Computed values

mBEEF run on Zr2TiMo3N6 (space group P312), neutral Mo vacancy (site 2 of 3), 36-atom cell, from the pure elements (remark: doubtful: it includes the strain energy of another functional's geometry) finished: ΔE_f = 2.33 eV
HSE06 run on Ir9ZrSc2 (space group No. 123), neutral Ir on the Sc site, supercell size: 24 atoms, reference: pure elements (remark: doubtful: it includes the strain energy of another functional's geometry) finished: ΔE_f = 2.39 eV
N12 run on In3Ga4As7 (space group P1), neutral Ga-on-In antisite (site 1 of 3), 28-atom cell, from the pure elements (remark: doubtful: it includes the strain energy of another functional's geometry) finished: ΔE_f = -0.31 eV
PET-MAD-S 1.6 (machine-learned potential) run on Al2CuAg2 (space group No. 166), neutral Al on the Ag site, supercell size: 35 atoms, reference: pure elements finished: ΔE_f = -0.15 eV
r2SCAN run on ordered ZnS0.125Se0.875 (space group No. 156), neutral Se vacancy defect (site 5 of 7), supercell size: 48 atoms, reference: pure elements finished: ΔE_f = 4.03 eV
HSE06 run on ordered Mg2.5Zn0.5Ag (space group No. 55), neutral Mg vacancy defect (next to 4 Ag, 8 Mg and 2 Zn), supercell size: 32 atoms, reference: pure elements (remark: doubtful: it includes the strain energy of another functional's geometry) finished: ΔE_f = 0.26 eV
PET-MAD-S 1.6 (machine-learned potential) run on Sc2ZrCoCu2Al3 (space group Amm2), neutral Cu-on-Sc antisite, 36-atom cell, from the pure elements finished: ΔE_f = 2.31 eV
SCAN+rVV10 run on ordered Sn0.125Ge0.3125Si0.5625 (space group No. 1), neutral Si vacancy defect (site 4 of 9), supercell size: 32 atoms, reference: pure elements (remark: doubtful: it includes the strain energy of another functional's geometry) finished: ΔE_f = 1.85 eV
MACE-MPA-0 (machine-learned potential) run on GaCu2AuTe4 (space group No. 121), neutral Ga interstitial, supercell size: 32 atoms, reference: pure elements finished: ΔE_f = -0.29 eV
WC run on Cd8S7Se (space group Pmm2), neutral S vacancy (site 2 of 5), 32-atom cell, from the pure elements (remark: doubtful: it includes the strain energy of another functional's geometry) finished: ΔE_f = 3.02 eV
PBEsol run on ZnAuPd6 (space group No. 123), neutral Pd on the Au site, supercell size: 32 atoms, reference: pure elements finished: ΔE_f = 0.15 eV
HSE06 run on ordered ZnS0.25Se0.75 (space group No. 8), neutral Se vacancy defect (site 3 of 3), supercell size: 32 atoms, reference: pure elements (remark: doubtful: it includes the strain energy of another functional's geometry) finished: ΔE_f = 3.70 eV
PBEsol run on PtCo8 (space group No. 139), neutral Co vacancy defect (next to 11 Co and 1 Pt), Pt-rich limit, 27-atom supercell finished: ΔE_f = 2.00 eV
SG4 run on Ta4NbVN6 (space group P-6), neutral V-on-Ta antisite (site 3 of 3), 36-atom cell, from the pure elements (remark: doubtful: it includes the strain energy of another functional's geometry) finished: ΔE_f = 0.88 eV
HSE06 run on Al4PdRu3 (space group No. 47), neutral Pd on the Al site (next to 6 Al, 2 Pd and 6 Ru), supercell size: 32 atoms, reference: pure elements (remark: doubtful: it includes the strain energy of another functional's geometry) finished: ΔE_f = 2.90 eV
MACE-MPA-0 (machine-learned potential) run on InCa3O (space group No. 221), neutral In vacancy defect, supercell size: 35 atoms, reference: pure elements finished: ΔE_f = 1.87 eV
SOGGA run on SrCu3Ge2 (space group P63/mmc), neutral Sr interstitial, 36-atom cell, from the pure elements (remark: doubtful: it includes the strain energy of another functional's geometry) finished: ΔE_f = 1.96 eV
SOGGA11 run on KGeO6I (space group No. 149), neutral O vacancy defect, supercell size: 27 atoms, reference: pure elements finished: ΔE_f = 1.43 eV
HSE06 run on TaRhCu2 (space group I-4m2), neutral Rh-on-Ta antisite, 36-atom cell, from the pure elements (remark: doubtful: it includes the strain energy of another functional's geometry) finished: ΔE_f = 0.41 eV
PBEsol run on Pt4Ti4Ge3Si (space group No. 160), neutral Pt vacancy defect (site 3 of 4), supercell size: 36 atoms, reference: pure elements finished: ΔE_f = 3.48 eV
PBEsol run on GaTi3CN (space group No. 164), neutral Ti vacancy defect (next to 6 N), supercell size: 48 atoms, reference: pure elements finished: ΔE_f = 3.65 eV
PET-OMAD-S (machine-learned potential) run on PdPt7Ge3Si5 (space group No. 6), neutral Ge vacancy defect (next to 2 Ge, 2 Pd and 4 Pt), supercell size: 32 atoms, reference: pure elements finished: ΔE_f = 1.08 eV
r²SCAN+D4 run on Al2In2AsSb3 (space group No. 1), neutral As on the Sb site (next to 3 Al and 1 In), supercell size: 32 atoms, reference: pure elements (remark: doubtful: it includes the strain energy of another functional's geometry) finished: ΔE_f = -0.44 eV
r²SCAN+SOC run on ZnRh3Ca2 (space group No. 166), neutral Rh vacancy defect, supercell size: 24 atoms, reference: pure elements finished: ΔE_f = 1.43 eV